First-principles data

Task: estimate the PBE0-D3(BJ)//ωB97X-D3(BJ) result for the bimolecular gas-phase addition step H₂S + RuOF₄ → Ru(OH)(SH)F₄ (remark: not checked against measurements; spin-contaminated; a far lower saddle may exist).
Answer: activation enthalpy at 298 K relative to the separated reactants on the singlet surface 103.6 kJ/mol

Q: What does r2SCAN-D4//ωB97X-D3(BJ) give for the gas-phase ligand exchange W((CH3)3CN)2(N(CH3)2)2 + Si2H6 → WH((CH3)3CN)2(N(CH3)2) + CH3N(CH3)SiH2SiH3 (remark: not checked against measurements)?
A: The activation enthalpy at 298 K relative to the separated reactants on the singlet surface is 38.3 kJ/mol.